compound, case, functional, remark, thermochemical threshold energy at 0 K [eV]
gas-phase reaction e + SiF3Br → SiF2Br + F⁺ + 2e, -, r2SCAN-D4//ωB97X-D3(BJ), not checked against measurements, 24.17
gas-phase dissociative ionization e⁻ + MoCp(NH2) → Mo(NH2) + Cp⁺ + 2 e⁻, -, CCSD(T)//ωB97X-D3(BJ), not checked against measurements; a large triples correction; a structure keeps a stray imaginary mode, 12.44
the gas-phase dissociative ionization e⁻ + SO2F → SO2⁺ + F + 2 e⁻, -, ωB97M-V//ωB97X-D3(BJ), not checked against measurements, 14.15
reaction FeCl(CO)(g) + e⁻ → Fe(CO)⁺(g) + Cl(g) + 2e⁻, -, PBE0-D3(BJ)//ωB97X-D3(BJ), not checked against measurements, 11.53
gas-phase DEA reaction MgF2 + e⁻ → MgF⁻ + F, -, B2GP-PLYP-D3(BJ)//ωB97X-D3(BJ), not checked against measurements, 4.65
"process e⁻ + TiF(OH) → TiF + OH⁻ (dissociative attachment, gas phase)", -, ωB97M-V//ωB97X-D3(BJ), not checked against measurements, 3.49
gas-phase dissociative electron attachment e⁻ + ZnMe(NHtBu) → ZnMe + NHtBu⁻, -, B2GP-PLYP-D3(BJ)//ωB97X-D3(BJ), not checked against measurements, 2.66
ion-pair dissociation of gaseous SbF into Sb⁺ and F⁻ by electron impact, -, CCSD(T)//ωB97X-D3(BJ), not checked against measurements; an atom's spin-orbit lowering may be too small, 9.44
"e + MgBr(OH) → OH + MgBr+ + 2e (dissociative ionization, gas phase)", -, r2SCAN-D4//ωB97X-D3(BJ), not checked against measurements, 12.12
the gas-phase dissociative ionization e⁻ + ZnMe(OtBu) → ZnMe⁺ + OtBu + 2 e⁻, -, r2SCAN-D4//ωB97X-D3(BJ), not checked against measurements, 11.12
electron-impact ion-pair formation from gas-phase B(SiH3)Cl2 yielding BCl2⁺ and SiH3⁻, -, PBE0-D3(BJ)//ωB97X-D3(BJ), not checked against measurements, 9.67
dissociative attachment of a free electron to an isolated SbF molecule to form Sb⁻ and F, -, B2GP-PLYP-D3(BJ)//ωB97X-D3(BJ), not checked against measurements, 3.15
reaction TeHF(g) + e⁻ → TeH⁺(g) + F(g) + 2e⁻, -, r2SCAN-D4//ωB97X-D3(BJ), not checked against measurements, 12.41
reaction OsBr3(g) + e⁻ → OsBr2⁺(g) + Br⁻(g) + e⁻, -, PBE0-D3(BJ)//ωB97X-D3(BJ), not checked against measurements, 8.28
gas-phase dissociative electron attachment e⁻ + Al(OiPr)3 → Al(OiPr)2⁻ + OiPr, -, r2SCAN-D4//ωB97X-D3(BJ), not checked against measurements, 3.32
the gas-phase dissociative electron attachment e⁻ + AsH2(NEt2) → AsH2 + NEt2⁻, -, r2SCAN-D4//ωB97X-D3(BJ), not checked against measurements, 1.35
the gas-phase dissociative electron attachment e⁻ + SnMe3F → SnMe3 + F⁻, -, ωB97M-V//ωB97X-D3(BJ), not checked against measurements, 2.00
the gas-phase ion-pair formation e⁻ + C2HF5 → CHF2CF2⁺ + F⁻ + e⁻, parent molecule: pentafluoroethane, r2SCAN-D4//ωB97X-D3(BJ), not checked against measurements, 10.92
the gas-phase dissociative electron attachment e⁻ + Sn(nBu)Cl2 → Sn(nBu)Cl + Cl⁻, -, PBE0-D3(BJ)//ωB97X-D3(BJ), not checked against measurements, -0.89
gas-phase ion-pair formation e⁻ + Hf(OMe)4(PH3) → Hf(OMe)4⁻ + PH3⁺ + e⁻, -, PBE0-D3(BJ)//ωB97X-D3(BJ), not checked against measurements, 10.54
gas-phase ion-pair formation e⁻ + YEtCl2 → YEtCl⁺ (rearranged) + Cl⁻ + e⁻, -, PBE0-D3(BJ)//ωB97X-D3(BJ), not checked against measurements, 7.64
gas-phase ion-pair formation e⁻ + AlEt3 → AlEt2⁺ + C2H5⁻ + e⁻, -, ωB97M-V//ωB97X-D3(BJ), not checked against measurements, 9.50
reaction MoOF4(g) + e⁻ → MoOF3⁺(g) + F⁻(g) + e⁻, -, CCSD(T)//ωB97X-D3(BJ), not checked against measurements; some of this molecule's thresholds have a large triples correction, 10.14
gas-phase dissociative ionization e⁻ + GeCl4(PMe3) → GeCl3(PMe3)⁺ + Cl + 2 e⁻, -, B2GP-PLYP-D3(BJ)//ωB97X-D3(BJ), not checked against measurements, 8.87